First-principles data

According to HSE06, CsH in P6_3/mmc has a calculated band gap of 3.1 eV. Measurements on CsH (Fm-3m) find a band gap of 4.4 eV (at zero pressure).
According to HSE06, TiAl2 in Cmmm ((100) biaxial strain, ε = -1%) has a calculated band gap of 0.0 eV.